Within r²SCAN, Ta8VCr3Fe4 [P4/mmm] is found to have a mean atomic volume of 14.6 Å3/atom.